We ran rev-vdW-DF2 on SiH₃SiH₂SiH₂ at Si-terminated WSi₂(112) (tetragonal polymorph) precovered by 4.8 CH₃ per nm² (periodic surface cell of 1.24 square nanometres) (remark: this method missed its lab check on clean surfaces) and found that its formation energy referenced to gas-phase SiH₄ and H₂ is 0.14 eV and its adsorption energy penalty vs. the clean surface (positive = weaker binding) is 1.21 eV. We ran r2SCAN on a Ga atom (bonded to 4 O; 3.34 Å from the defect) at interstitial H (charge -1; as H on metal; nearest metals Ga at 1.6 Å, Zn at 2.1 Å, In at 2.8 Å, Zn at 3.0 Å and Zn at 3.2 Å) in amorphous In-Ga-Zn oxide (In:Ga:Zn = 1:2:1) (remark: such values missed their lab check; a learned potential made the glass; usually not the lowest form at this charge) and found that its C_Q(⁷¹Ga) is 10.8 MHz and its asymmetry parameter η of the electric field gradient tensor is 0.64. When an O atom (bonded to 2 In and 1 Ga at 1.85 to 2.10 Å) in amorphous In-Ga oxide (In:Ga = 1:1) (defect-free, quenched sample 7) is calculated with r2SCAN with semicore states (remark: such values missed their lab check; a learned potential made the glass), the ¹⁷O C_Q is 4.06 MHz. We ran r2SCAN+rVV10 on the reaction Co(acnac)* + Hacnac(g) → Co(acnac)2* + H* (on O) (acnac = 4-iminopent-2-en-2-olate) at a top Co atom (originally bonded to 5 O) on CoO (100) surface, no adsorbates (in-plane supercell area: 1.42 nm2) (remark: not checked against measurements; another spin state is close in energy) and found that its energy of reaction for ligand uptake is -1.88 eV.